First-principles data

Task: estimate the r2SCAN with a full core hole result for an O atom (neighbours Ga at 1.87 Å (which has 4 O), Ga at 1.88 Å (5 O), Ga at 1.89 Å (4 O); 2.4 Å from the defect) at an O vacancy (charge 0; the missing O was bonded to 4 Ga; nearest metals Ga at 1.5 Å, Ga at 1.8 Å, Ga at 2.3 Å, Ga at 2.3 Å and Ga at 3.4 Å) in glassy Ga2O3 (convolved with a 1 eV broadening function, energies calibrated on the observed peak of ZnO) (remark: not checked against measurements; a learned potential made the glass).
Answer: peak cross-section of the O K-edge absorption (1st of 3 peaks) 1.38 Mb, peak cross-section of the O K-edge absorption (2nd of 3 peaks) 0.95 Mb and peak cross-section of the O K-edge absorption (3rd of 3 peaks) 0.55 Mb

Task: estimate the PBE0-D3(BJ)//ωB97X-D3(BJ) result for the gas-phase dissociative ionization e⁻ + Ru(MeCp) → Ru⁺ + MeCp + 2 e⁻ (remark: not checked against measurements; an atom's spin-orbit lowering may be too small).
Answer: thermochemical threshold energy at 0 K 10.34 eV

Task: estimate the scalar-relativistic CCSD(T) result for a pair of neutral Cu and Pd atoms in vacuum (lowest-lying state found, classical elastic scattering, repulsive part of the interaction, vs. relative kinetic energy) (remark: not checked against measurements; less sure, as one determinant describes the pair poorly).
Answer: momentum-transfer cross section (at 100 eV) 4.10 Å²

Task: estimate the rev-vdW-DF2//PBE0-D3(BJ) result for the gas-phase reaction cyclo[CH2CHCHCH2CHCHCHCH] → cyclo[CHCHCHCHCHCHCHCH] + H2 (remark: not checked against measurements).
Answer: reaction enthalpy at 298 K 80.2 kJ/mol